## PbSr [Cmcm], lattice parameters ordered b > a > c
r2SCAN + Boltzmann transport with electron-phonon scattering results
remark: this method missed its lab check on Hall coefficients for a constant mean free path; so anisotropic that a polycrystal's value can lie far from the mean
ordinary Hall effect (OHE) coefficient in a weak a-axis magnetic field at 295 K (negative for electrons): -19.3 ×10⁻¹⁰ m³/C
weak-field ordinary Hall coefficient at 295 K with the magnetic field along the b axis: 16.0 ×10⁻¹⁰ m³/C
normal Hall coefficient at 295 K in a weak magnetic field parallel to c (negative for n-type conduction): -3.40 ×10⁻¹⁰ m³/C
direction-averaged ordinary low-field Hall coefficient RH at 295 K (negative for electrons): -2.21 ×10⁻¹⁰ m³/C
295 K Hall mobility calculated from directional means (phonon scattering only): 6.0 cm2/V·s

## Lu2AlSi2 [Immm], r2SCAN structure, axes a < b < c
LAK + Boltzmann transport with a constant mean free path results
remark: the same calculation in r2SCAN missed its lab check; so anisotropic that a polycrystal's value can lie far from the mean
ordinary Hall effect (OHE) coefficient in a weak a-axis magnetic field at 295 K (negative for electrons): 4.53 ×10⁻¹⁰ m³/C
weak-field ordinary Hall coefficient at 295 K with the magnetic field along the b axis: 5.78 ×10⁻¹⁰ m³/C
normal Hall coefficient at 295 K in a weak magnetic field parallel to c (negative for n-type conduction): 2.66 ×10⁻¹⁰ m³/C
direction-averaged ordinary low-field Hall coefficient RH at 295 K (negative for electrons): 4.32 ×10⁻¹⁰ m³/C

## CuZrSiAs [P4/nmm], geometry optimized at the r²SCAN level
PBEsol + Boltzmann transport with a constant mean free path results
remark: the same calculation in r2SCAN missed its lab check; a component's sign depends on the scattering that is assumed; so anisotropic that a polycrystal's value can lie far from the mean
ordinary Hall effect (OHE) coefficient in a weak a-axis magnetic field at 295 K (negative for electrons): -9.83 ×10⁻¹⁰ m³/C
normal Hall coefficient at 295 K in a weak magnetic field parallel to c (negative for n-type conduction): -1.19 ×10⁻¹⁰ m³/C
direction-averaged ordinary low-field Hall coefficient RH at 295 K (negative for electrons): -6.95 ×10⁻¹⁰ m³/C

## Pd5Ti3 [P4/mmm], geometry optimized at the r²SCAN level
r2SCAN with spin–orbit coupling + Boltzmann transport with a constant relaxation time results
remark: the same calculation in r2SCAN missed its lab check on Hall coefficients for a constant mean free path; the lattice has imaginary phonons at 295 K in one or more functionals; the mean Hall coefficient's sign depends on the scattering that is assumed; so anisotropic that a polycrystal's value can lie far from the mean
ordinary Hall effect (OHE) coefficient in a weak a-axis magnetic field at 295 K (negative for electrons): -3.56 ×10⁻¹⁰ m³/C
normal Hall coefficient at 295 K in a weak magnetic field parallel to c (negative for n-type conduction): 0.658 ×10⁻¹⁰ m³/C
direction-averaged ordinary low-field Hall coefficient RH at 295 K (negative for electrons): -2.16 ×10⁻¹⁰ m³/C